First-principles data

- orthorhombic titanium disilicide (Cmcm, no. 63), point defect Ge_{Ti}: RPBE (remark: not checked against measurements) formation energy relative to that of Ge's most stable site (extreme Ti-rich limit, where a native defect costs no energy) 4.38 eV, formation energy relative to that of Ge's most stable site (extreme Si-rich limit, where a native defect costs no energy) 1.10 eV, formation energy relative to that of Ge's most stable site (chemical potentials midway between their two extremes) 2.74 eV
- tetragonal molybdenum disilicide (I4/mmm, no. 139), point defect Ge_{Mo}: r²SCAN (remark: not checked against measurements; may not be converged with the cell's size) formation energy relative to that of Ge's most stable site (extreme Mo-rich limit, where a native defect costs no energy) 9.13 eV, formation energy relative to that of Ge's most stable site (extreme Si-rich limit, where a native defect costs no energy) 0.27 eV, formation energy relative to that of Ge's most stable site (chemical potentials midway between their two extremes) 4.70 eV
- cubic cobalt disilicide (Fm-3m, no. 225), point defect Ge_{Si}: r²SCAN (remark: not checked against measurements) formation energy relative to that of Ge's most stable site (extreme Co-rich limit, where a native defect costs no energy) 0.00 eV, formation energy relative to that of Ge's most stable site (extreme Si-rich limit, where a native defect costs no energy) 0.22 eV, formation energy relative to that of Ge's most stable site (chemical potentials midway between their two extremes) 0.00 eV